Crystal	Symmetry	Case	Method	Result
Pb4C3Ge	P-4m2, No. 115	-	PET-OMAD-S (machine-learned potential)	min. optical phonon freq. at Γ (imag. as negative) 38.97 cm-1
Ba2ZrTiO6	P4mm, No. 99	starting from the monoclinic Cm structure	GW (G0W0@PBE)	calculated lowest direct band-gap energy E_dir 3.969 eV